{"compound": "VMoPt4Si6", "space_group": "Pm", "system": "neutral N interstitial, 24-atom cell, from the pure elements", "method": "PET-OMat-S (machine-learned potential)", "defect formation enthalpy ΔH_f [eV]": 0.94}
{"compound": "ScAlO3 perovskite", "space_group": "Pnma", "system": "Br substituting for O (site 1 of 2), 1 in 24", "method": "optB88-vdW", "total magnetization of the cell [μB]": 1}